Simulation summary

At the RPBE level, W transport along the coincidence interface of Mo(110) with β-Si3N4(0001) (commensurate 15:2 interface supercell, rotated 19.5°, Si3N4 strained 3.6%/1.5%) (remark: the same calculation in r2SCAN missed its lab check; an idealized interface) shows an energy of the substitutional W above the most stable state of W there of 0.00 eV, an energy of the pair of substitutional W and a vacancy on Mo sites above the most stable state of W there of 0.80 eV and an energy of the W interstitial or interstitialcy above the most stable state of W there of 1.04 eV.

At the DFT-PBEsol level, W diffusion along the Σ13 (31-40)[0001] symmetric tilt grain boundary in hcp Ru (remark: the same calculation in r2SCAN missed its lab check) shows an energy of the substitutional W above the most stable state of W there of 0.00 eV, an energy of the pair of substitutional W and a vacancy on Ru sites above the most stable state of W there of 1.50 eV and an energy of the W interstitial or interstitialcy above the most stable state of W there of 2.45 eV.